Simulation summary

tetragonal MgNb4Sn2Ge (I4/mcm) was studied in DFT (r2SCAN), where its net magnetization equals 0.0 μB/atom.

Within DFT-PBE, SrTaN2 (R-3m) is found to have a net magnetization of 0.0 μB/atom.

Within DFT-PBE, rhombohedral CsKSi2H6 (R-3m) is found to have a net magnetization of 0.0 μB/atom.

Cs2GaF5 (P4/mmm) was studied in DFT (r2SCAN), where its net magnetization equals 0.0 μB/atom.

Within r2SCAN+rVV10, LuHSe (P-6m2) is found to have a net magnetization of 0.0 μB/atom.

tetragonal Cs3W2Co4As6 (I4/mmm) was studied in DFT (r2SCAN), where its net magnetization equals 0.0 μB/atom.

Within DFT-PBE, tetragonal SrPt2Ge2 (I4/mmm) is found to have a net magnetization of 0.0 μB/atom.

orthorhombic PtAl (Cmcm) was studied in DFT-PBE, where its net magnetization equals 0.0 μB/atom.

Within DFT-PBEsol, hexagonal sodium hexafluorozirconate (P-62m) is found to have a net magnetization of 0.0 μB/atom.

trigonal MgAs2O6 (P-31m) was studied in DFT (r2SCAN), where its net magnetization equals 0.0 μB/atom.

Within r2SCAN+rVV10, tetragonal CsPdPtGe2 (I4mm) is found to have a net magnetization of 0.0 μB/atom.

Within DFT (r2SCAN), monoclinic Ca3Zr2Ta2N8 (C2/m) is found to have a net magnetization of 0.0 μB/atom.

Within DFT (r2SCAN), tetragonal Ir2AgZn2B2 (I4/mmm) is found to have a net magnetization of 0.0 μB/atom.

B20 rhodium silicide (P213) was studied in DFT (r2SCAN), where its net magnetization equals 0.0 μB/atom.

tetragonal Pd8Ag2As (P4/mmm) was studied in DFT (r2SCAN), where its net magnetization equals 0.0 μB/atom.

trigonal potassium tetrasilicate (P-3) was studied in DFT (r2SCAN), where its net magnetization equals 0.0 μB/atom.

Zr6Au2O (I4/mmm) was studied in DFT-PBE, where its net magnetization equals 0.0 μB/atom.

Within DFT (r2SCAN), hexagonal BaIr2Al9 (P6/mmm) is found to have a net magnetization of 0.0 μB/atom.

Within DFT-PBE, tetragonal Hg5In5As6Se4 (P-4m2) is found to have a net magnetization of 0.0 μB/atom.

Within DFT (r2SCAN), HP1-silicon disulfide (P21/c) is found to have a net magnetization of 0.0 μB/atom.

Within r2SCAN+rVV10, monoclinic Ba2ZnPN (C2/m) is found to have a net magnetization of 0.0 μB/atom.

orthorhombic MnClF (Pmmn) was studied in r2SCAN+rVV10, where its net magnetization equals 0.0 μB/atom.

Within DFT (r2SCAN), rhombohedral UZrB24 (R-3m) is found to have a net magnetization of 0.0 μB/atom.

rhombohedral Mn2FeTaO6 (R3) was studied in r2SCAN+U, where its net magnetization equals 0.0 μB/atom.